(Be, Sn) co-doped layered hexagonal GaN with 4.17% Be and 4.17% Sn on the cation sites, layers held flat, relaxed lattice parameters and positions (zero stress), one Ga₄₄Be₂Sn₂N₄₈ SQS, no configurational averaging by GGA-PBEsol (remark: not checked against measurements) → cell length a 3.297 Å, cell length c 4.774 Å
rock salt Zn0.67Mg0.33O with Se on 8.33% of the anion sites, relaxed lattice parameters and positions (zero stress), one Zn₃₂Mg₁₆O₄₄Se₄ SQS, no configurational averaging by r²SCAN (remark: not checked against measurements) → cell length a 4.385 Å
rock salt Al0.67Sc0.33N with As on 8.33% of the anion sites, relaxed lattice parameters and positions (zero stress), one Al₃₂Sc₁₆N₄₄As₄ SQS, no configurational averaging by LDA (remark: not checked against measurements) → cell length a 4.305 Å
polar Pca2₁ ZrO₂ with cation-site fractions of 3.12% Si and 3.12% Sn, relaxed lattice parameters and positions (zero stress), one Zr₃₀SiSnO₆₄ SQS, no configurational averaging by r2SCAN+rVV10 (remark: not checked against measurements) → cell length a 5.293 Å, b-axis lattice constant 5.048 Å, cell length c 5.071 Å
NiAl3 in Pnma, cementite-type structure, axes c < a < b by r²SCAN → cell length a 6.576 Å, cell length b 7.302 Å, cell length c 4.758 Å; vs measured: a = 6.61 Å (ε, oP16, on the paper's own axes)
Ca/Hf co-doped rocksalt Al₀.₇₅Sc₀.₂₅N with 4.17% Ca and 4.17% Hf on the cation sites, relaxed lattice parameters and positions (zero stress), one Al₃₂Sc₁₂Hf₂Ca₂N₄₈ SQS, no configurational averaging by r2SCAN+rVV10 (remark: not checked against measurements) → cell length a 4.233 Å
Ruddlesden-Popper Sr4Ti3O10 with 4 Pb for Sr in 2 formula units, lowest arrangement found, stress-free, space group P1, the ideal Ruddlesden-Popper cell's axes a ≤ b by r2SCAN+rVV10 (remark: not checked against measurements; its symmetry isn't settled) → a-axis length 3.892 Å, b-axis length 3.988 Å, unit-cell dimension c 28.190 Å, cell volume divided by the number of formula units 218.07 Å³, mean angle subtended at a shared anion by adjacent octahedral cations 173.2 deg, max. cell-angle deviation from 90° 4.5 deg
magnesium and tin co-doped zinc blende GaN, 16.7 at.% Mg and 16.7 at.% Sn on the cation sublattice, relaxed lattice parameters and positions (zero stress), one Ga₃₂Mg₈Sn₈N₄₈ SQS, no configurational averaging by LDA (remark: not checked against measurements) → cell length a 4.561 Å
zinc blende GaN with Zn on 12.5% of the cation sites and W on 4.17% of the cation sites, stress-free, one quasi-random Ga40Zn6W2N48 cell by r²SCAN (remark: not checked against measurements) → cell length a 4.528 Å
Li/P co-doped rocksalt GaN with 4.17% Li and 4.17% P on the cation sites, relaxed lattice parameters and positions (zero stress), one Ga₄₄Li₂P₂N₄₈ SQS, no configurational averaging by LDA (remark: not checked against measurements) → cell length a 4.185 Å
polar Pca2₁ HfO₂ with cation-site fractions of 12.5% Sc and 6.25% W, relaxed lattice parameters and positions (zero stress), one Hf₂₆Sc₄W₂O₆₄ SQS, no configurational averaging by HSE06 (remark: not checked against measurements) → cell length a 5.254 Å, b-axis lattice constant 5.019 Å, cell length c 5.053 Å
Ruddlesden-Popper Sr₅Ti₄O₁₃ supercell (2 f.u.) in which Pb replaces 2 of the Sr atoms, minimum-energy arrangement found, unstressed, space group P1̄, Ruddlesden-Popper parent axes a ≤ b by LDA (remark: not checked against measurements) → a-axis length 3.847 Å, b-axis length 3.865 Å, unit-cell dimension c 35.698 Å, cell volume divided by the number of formula units 265.30 Å³, mean angle subtended at a shared anion by adjacent octahedral cations 170.9 deg, max. cell-angle deviation from 90° 1.2 deg
Be/Ti co-doped rocksalt AlN with 16.7% Be and 16.7% Ti on the cation sites, relaxed lattice parameters and positions (zero stress), one Al₃₂Be₈Ti₈N₄₈ SQS, no configurational averaging by r²SCAN (remark: not checked against measurements) → cell length a 4.066 Å
zinc and hafnium co-doped zinc blende Al₀.₆₇Sc₀.₃₃N, 2.08 at.% Zn and 2.08 at.% Hf on the cation sublattice, relaxed lattice parameters and positions (zero stress), one Al₃₀Sc₁₆HfZnN₄₈ SQS, no configurational averaging by r2SCAN+rVV10 (remark: not checked against measurements) → cell length a 4.547 Å
layered hexagonal AlN with Hf donors on 6.25% of the cation sublattice and compensating metal-site vacancies on 2.08% of it, flat layers imposed, in-plane lattice fixed to that of wurtzite (0001) at -2% biaxial strain, one Al₄₄Hf₃N₄₈ special quasirandom structure by r²SCAN (remark: not checked against measurements) → cell length a 3.079 Å, cell length c 4.648 Å
Lu-doped layered hexagonal GaN (33.3% of cation sites, layers held flat), in-plane lattice fixed to that of wurtzite (0001) at -3% biaxial strain, one Ga₃₂Lu₁₆N₄₈ special quasirandom structure by r²SCAN (remark: not checked against measurements) → cell length a 3.264 Å, cell length c 5.889 Å
strontium and germanium co-doped zinc blende GaN, 8.33 at.% Sr and 8.33 at.% Ge on the cation sublattice, relaxed lattice parameters and positions (zero stress), one Ga₄₀Sr₄Ge₄N₄₈ SQS, no configurational averaging by r²SCAN (remark: not checked against measurements) → cell length a 4.577 Å
RP-phase Ba₄Hf₃O₁₀, biaxially strained (001) film (+2%), Cmce phase, ideal Ruddlesden-Popper axes with a ≤ b by LDA (remark: not checked against measurements; functionals give different space groups) → a-axis length 4.208 Å, b-axis length 4.208 Å, unit-cell dimension c 29.345 Å, cell volume divided by the number of formula units 259.78 Å³, mean angle subtended at a shared anion by adjacent octahedral cations 175.5 deg
vacancy-compensated Ga-doped rocksalt ZnO (Ga on 8.33% and vacancies on 4.17% of all cation sites), relaxed lattice parameters and positions (zero stress), one Zn₄₂Ga₄O₄₈ SQS, no configurational averaging by r2SCAN+rVV10 → cell length a 4.244 Å
magnesium and germanium co-doped zinc blende AlN, 25 at.% Mg and 25 at.% Ge on the cation sublattice, relaxed lattice parameters and positions (zero stress), one Al₂₄Mg₁₂Ge₁₂N₄₈ SQS, no configurational averaging by GGA-PBEsol (remark: not checked against measurements) → cell length a 4.469 Å
wurtzite AlN doped with 25% Fe on the cation sites, relaxed lattice parameters and positions (zero stress), one Al₃₆Fe₁₂N₄₈ SQS, no configurational averaging by LDA (remark: not checked against measurements; an electronic state is unsure) → cell length a 3.098 Å, cell length c 4.966 Å
(Mg, Mo) co-doped layered hexagonal GaN with 25% Mg and 8.33% Mo on the cation sites, layers held flat, relaxed lattice parameters and positions (zero stress), one Ga₃₂Mg₁₂Mo₄N₄₈ SQS, no configurational averaging by r2SCAN+rVV10 (remark: not checked against measurements; an electronic state is unsure) → cell length a 3.398 Å, cell length c 4.563 Å
strontium and germanium co-doped zinc blende AlN, 12.5 at.% Sr and 12.5 at.% Ge on the cation sublattice, relaxed lattice parameters and positions (zero stress), one Al₃₆Sr₆Ge₆N₄₈ SQS, no configurational averaging by r²SCAN (remark: not checked against measurements) → cell length a 4.519 Å
zinc blende GaN with Mg on 4.17% of the cation sites and Ge on 4.17% of the cation sites, stress-free, one quasi-random Ga44Mg2Ge2N48 cell by r²SCAN (remark: not checked against measurements) → cell length a 4.504 Å